formula  system  theory  remark  result
alpha-cristobalite SiO<sub>2</sub> (101) surface carrying 4.9 × 10¹⁴ single silanols/cm²  band of the rock of CH3 bonded to O (4 modes per cell) at the reacting site after the step O-H* + Si(nPr)(OMe)3 → O-Si(nPr)(OMe)2* + MeOH, 1.6 nm² cell  rev-vdW-DF2  such values missed their lab check in r2SCAN+rVV10; the product may have lower forms  intensity-weighted mean harmonic frequency 1166 cm^-1
Si  defect pair of a substitutional C atom and a Co interstitial defect, charge 0, C2v symmetry, local vibrational mode: the highest of 3 found about its light atoms  PBEsol at r2SCAN's lattice  further local modes may be missing  harmonic wavenumber for a supercell of 64 lattice sites with single-k-point sampling 642 cm^-1